Calculated properties

formula & space group & method & result \\
\hline
Hf4CN3 & C2/m & PET-OMat-S (machine-learned potential) & E_f -1.6 eV per atom \\
ZrScAg₅Hg & Amm2 & PBEsol & DOS within ~0.4 eV of E_F 0.678 states/eV per atom; ZrScHg₆–ZrScAg₆ mixing energy (P6̄m2 endmembers as reference) -13.83 meV/atom \\